K3WS4(001) [I-43m], 15.2 Å thick film; r2SCAN meta-GGA; workfunction 3.15 eV
Y5Sc3Sb8 [R-3m], neutral Y vacancy (site 2 of 3), 32-atom cell, from the pure elements; MS-PBEl (remark: doubtful: it includes the strain energy of another functional's geometry); ΔEf 4.77 eV
Hf2Ga5 [P4/mbm]; OFR2 (remark: doubtful: it includes the strain energy of another functional's geometry); ΔEf -0.34 eV atom⁻¹
ordered PbS0.2Te0.2Se0.6 [Imm2]; HSE06 hybrid DFT; calculated band gap Eg 0.71 eV
ordered In0.5Ga0.5As [Cmmm]; r²SCANh; atomic volume 26.7 Å³ per atom
ScIn2CrS6 [R3], point defect Li(i)×, relative to the pure elements, supercell of 40 atoms; PET-OMat-S (machine-learned potential); ΔEf -1.60 eV
CaZrO3 [R-3], point defect Cl(O), site fraction 1/18; r2SCAN meta-GGA; length of lattice vector a 5.606 Å; unit cell dimension c 15.60 Å; mean distance between the dopant and its 4 nearest neighbours 2.676 Å; change in average atomic volume 3.748 %
Sc2InN(001) [Cmcm], 11.2 Å thick film; HSE12; workfunction 3.25 eV
Be3ZnSe4 [P-43m], point defect Cu(Zn), site fraction 1/8; r2SCAN meta-GGA; length of lattice vector a 5.287 Å; mean distance between the dopant and its 4 nearest neighbours 2.369 Å; change in average atomic volume -0.327 %
ZrAgAl(010) [Cmcm], 8.0 Å thick film; HISS (remark: doubtful); workfunction 4.49 eV
BaSi2 [P4_332], point defect Bi(Si), site fraction 1/32; DFT (PBEsol); ΔE_sub 0.62 eV
CaPt2GeSi(100) [P4/nmm], 6.4 Å thick film; DFT (PBEsol); workfunction 4.14 eV
Rb3FeO3 [C2/m], Mg substituting for Fe, 1 in 6; r²SCAN+rVV10; total magnetic moment per cell 4 μB; maximum atom-resolved spin moment 3.685 μB
HgSe [Pmn2_1]; HSE06 hybrid DFT; ΔEf -0.21 eV atom⁻¹; vs lab value: HgSe (F-43m): formation enthalpy -10.35 kcal/mol (298 K)
Ti4C3Bi [R-3m]; MACE-MPA-0 (machine-learned potential) (remark: doubtful: the cell is unstable against strain in DFT); shear modulus (VRH average) 109.8 GPa; isotropic Young's modulus in the Voigt–Reuss–Hill (VRH) scheme 279.3 GPa; elastic stiffness c11 371.1 GPa; elastic stiffness c12 118.1 GPa; elastic stiffness c13 117.7 GPa; elastic stiffness c33 389.4 GPa
Cd6S4SeTe [P1], point defect Zn(Cd) (next to 3 S and 1 Se), site fraction 1/24; DFT (PBEsol); ΔE_sub -0.06 eV